Crystal & Space group & System & Theory & Remark & Result \\
\hline
rhombohedral MgAl2S4 & R-3m, #166 & substitutional Be on the Al site (Be_Al) & r2SCAN+rVV10 with HSE06 band edges & further charges may be stable & (0/−) level relative to the valence band maximum 0.79 eV; (0/−) level's depth below the conduction band minimum 2.19 eV \\
Li2GeO3 & Cmc21 & Ge on Li's site & r2SCAN with HSE06 band edges & further charges may be stable & (3+/+) level relative to the valence band maximum 2.38 eV; (3+/+) level's depth below the conduction band minimum 3.29 eV \\
monoclinic CsCdAsSe3 & P2_1/c, #14 & substitutional Li on the Cd site (Li_Cd) & DFT-HSE06 & further charges may be stable & (0/−) level relative to the valence band maximum 0.32 eV; (0/−) level's depth below the conduction band minimum 2.51 eV \\
m-ZrO2 & - & C–H complex (C_O–H_i) & PBE0 & - & (3+/+) level relative to the valence band maximum 3.09 eV; (+/−) level relative to the valence band maximum 3.30 eV; (−/3−) level relative to the valence band maximum 5.34 eV \\
tetragonal AgGaSiS4 & I-4, #82 & substitutional Ni on the Ga site (Ni_Ga) & DFT-HSE06 & - & (0/−) level relative to the valence band maximum 0.75 eV; (0/−) level's depth below the conduction band minimum 2.81 eV; (−/2−) level relative to the valence band maximum 3.06 eV; (−/2−) level's depth below the conduction band minimum 0.50 eV \\
monoclinic SiS2 & P2_1/c, #14 & substitutional O on the S site (O_S), site 4e at 0.25 0.14 0.49 & r2SCAN+rVV10 with HSE06 band edges & - & (+/0) level relative to the valence band maximum 0.17 eV; (+/0) level's depth below the conduction band minimum 3.91 eV \\
CaF2 & Pnma & interstitial F & r2SCAN with HSE06 band edges & - & (+/0) level relative to the valence band maximum 1.41 eV; (+/0) level's depth below the conduction band minimum 8.61 eV; (0/−) level relative to the valence band maximum 2.64 eV; (0/−) level's depth below the conduction band minimum 7.38 eV \\
orthorhombic CsHoCdTe3 & Cmcm, #63 & substitutional Mn on the Ho site (Mn_Ho) & r2SCAN+rVV10 with HSE06 band edges & 4f levels left out & (0/−) level relative to the valence band maximum 0.58 eV; (0/−) level's depth below the conduction band minimum 1.61 eV \\
orthorhombic LaCuHf2N4 & Cmcm, #63 & Hf vacancy (V_Hf) & r2SCAN with HSE06 band edges & - & (3−/4−) level relative to the valence band maximum 0.91 eV; (3−/4−) level's depth below the conduction band minimum 0.09 eV \\
tetragonal Li4UO5 & I4/m, #87 & substitutional Co on the U site (Co_U) & DFT-HSE06 & further charges may be stable & (+/2−) level relative to the valence band maximum 1.24 eV; (+/2−) level's depth below the conduction band minimum 2.79 eV; (2−/3−) level relative to the valence band maximum 2.48 eV; (2−/3−) level's depth below the conduction band minimum 1.55 eV \\
tetragonal Y2Mo3O12 & P-42_1m, #113 & O vacancy (V_O), site 8f at 0.04 0.81 0.1 & DD-RSH-CAM & further charges may be stable & (2+/+) level relative to the valence band maximum 4.23 eV; (2+/+) level's depth below the conduction band minimum 2.82 eV; (+/0) level relative to the valence band maximum 5.42 eV; (+/0) level's depth below the conduction band minimum 1.63 eV \\
monoclinic CdZn2S3 & Cc, #9 & substitutional N on the S site (N_S), site 4a at 0.11 0.42 0.37 & r2SCAN with HSE06 band edges & further charges may be stable & (0/−) level relative to the valence band maximum 0.56 eV; (0/−) level's depth below the conduction band minimum 2.26 eV \\